compound, symmetry, method, remark, excess enthalpy over a mechanical mixture of P213 FeSi and P213 FeGe [meV/atom]
Fe2SiGe, P21, r2SCAN+rVV10, doubtful: it includes the strain energy of another functional's geometry, 33.84